{"compound": "CuPt4Fe3", "space_group": "P4/mmm, No. 123", "method": "GGA-PBEsol", "magnetization M [μB per atom]": 1.22}